CoRuO2(BO3) (Cc); r2SCAN+U; theoretical energy gap: 0.90 eV
MnF2 (Fd-3m); HSE06; theoretical energy gap: 5.26 eV; vs lab value: MnF2 (phase not stated): band gap 9.9 eV (polymorph uncertain)
Pt3S2 (I213); r2SCAN+rVV10; theoretical energy gap: 0.00 eV
CaAuOF (R3m); HSE06; theoretical energy gap: 3.45 eV
Ba3InN3 (P4/nmm); r2SCAN; theoretical energy gap: 0.00 eV
Zn3Ti2N4 (Cm); r2SCAN; theoretical energy gap: 0.00 eV
Cs2TeO3 (caesium tellurite) (P-3m1); HSE06; theoretical energy gap: 4.67 eV
HoCoFeCl7 (C2); r2SCAN+U+rVV10 (remark: 4f levels left out); theoretical energy gap: 2.63 eV
Sn3NbTe5 (I-4); r2SCAN+rVV10; theoretical energy gap: 0.00 eV
BaCoPtO4 (P-1); r2SCAN+U; theoretical energy gap: 0.31 eV
Bi3TcO7 (P2_1); HSE06; theoretical energy gap: 0.00 eV
HfZrSnO5 (P2_1/c); r2SCAN+rVV10; theoretical energy gap: 2.41 eV
Y10O10Te3SCl2 (R3m); HSE06; theoretical energy gap: 1.52 eV
MnInGaAlO6 (P31m); HSE06; theoretical energy gap: 1.89 eV
Cs3BI6 (P3); HSE06; theoretical energy gap: 3.84 eV
ZrMo2O7 (Pc); r2SCAN+rVV10; theoretical energy gap: 0.00 eV
In2GeSe5 (Pc); r2SCAN+rVV10; theoretical energy gap: 1.05 eV
Cd3MnFe4Ga4S16 (P1); HSE06; theoretical energy gap: 2.34 eV
PO (phosphorus monoxide) (P-3m1); r2SCAN+rVV10; theoretical energy gap: 0.73 eV
B34O9S28 (R3); r2SCAN+rVV10; theoretical energy gap: 2.79 eV
Y2O2(CN2) (yttrium oxide carbodiimide) (Immm); HSE06; theoretical energy gap: 4.95 eV
beta-tantalum oxide nitride; B3LYP; theoretical energy gap: 3.56 eV; vs lab value: band gap 2.4 eV (powder, metal-loaded photocatalyst)
LaZnO2 (P-1); r2SCAN; theoretical energy gap: 0.00 eV
HgAs2S4 (C2); r2SCANh; theoretical energy gap: 2.59 eV
AuGa3O6 (Pmc2_1); r2SCAN; theoretical energy gap: 1.89 eV
Ti2TaFe4Ru2Ge3 (I4/mmm); r2SCAN; theoretical energy gap: 0.00 eV
Pd3Te2 (Ia-3d); r2SCAN; theoretical energy gap: 0.00 eV
Hf2B (Pmn2_1); r2SCAN; theoretical energy gap: 0.00 eV
Cs2Au2CdBi2 (C2/m); r2SCAN; theoretical energy gap: 1.36 eV
HfTiN (Cmmm); r2SCAN; theoretical energy gap: 0.00 eV
CoWO3(CO3) (R3); r2SCAN+U+rVV10; theoretical energy gap: 3.19 eV
Fe2GeO5 (P-1); HSE06; theoretical energy gap: 2.94 eV